Simulation summary

We ran VASP (rev-vdW-DF2) on SiO2 (ATO, 322 K, 1.6 bar) (unary Xe adsorption) and found that its barrier to diffusion through the crystal is 0.663 RT and its common logarithm of the Henry constant in mmol per gram per bar is 1.67.
We ran our DFT code (rVV10) on GeO2 with the ATS framework at 305 K and 8 bar (CF4 only) and found that its barrier to diffusion through the crystal is 3.56 RT and its common logarithm of the Henry constant in mmol per gram per bar is 1.81.